{"formula": "Al4InSe7", "sg": "Pmn2_1, orthorhombic", "xc": "hybrid DFT (HSE06)", "theoretical bandgap energy [eV]": 1.1}
{"formula": "MnAsSe", "sg": "Pmn21", "xc": "DFT (r2SCAN)", "theoretical bandgap energy [eV]": 0.0}